Calculations on the reaction [C6H6N]* + HfCpCl3 → Cl* + [C6H6N]Hf(C5H5)Cl2 (HfCpCl3 = trichloro(cyclopentadienyl)hafnium) at a full inhibitor layer of aniline (bound by aniline + OH* → C6H6N* + H2O; 4.2 per nm²), less one molecule per cell, on a-HfO$_2$ (6.7 OH/nm²) (1.19 nm² cell) with r2SCAN+rVV10 (remark: not checked against measurements; from a constrained structure, not a true saddle; one patch of a glass that a learned potential made) yield an E$_{TS}$ relative to the separated reactants of 0.13 eV and an E$_{TS}$ − E$_{IS}$, with the adsorbed state as initial state (IS) of 0.91 eV.
With transition-state theory on optB88-vdW//r2SCAN+rVV10 (no better than guessing on published processes), we obtain for the initial uptake of (tert-butylimido)tris(dimethylamido)tantalum with no inhibitor on bare Cu(111) versus methylated amorphous SiO2 (a model of SiOCH), with 2.8 Si-CH3 and 1.4 OH per nm² (precursor at 10 Pa) (remark: r2SCAN+rVV10 missed its lab check on sticking probabilities; first steps on ideal surfaces, not a film's selectivity; one patch of a glass that a learned potential made; the limits are for a further step that takes 1 s or no time; the slab may have a lower form; this approach missed its lab check on selectivity; uptake on Cu(111) may be too high; uptake on SiOCH may be too high) a lower limit of log_10[R$_{uptake}$(Cu(111))/R$_{uptake}$(SiOCH)] at 250 °C of -2.2, a lower limit of log_10[R$_{uptake}$(Cu(111))/R$_{uptake}$(SiOCH)] at 350 °C of -3.2, an upper bound for the uptake rate on Cu(111) relative to that on SiOCH, as log10, at 250 °C of -0.7 and an upper bound for the uptake rate on Cu(111) relative to that on SiOCH, as log10, at 350 °C of -2.0.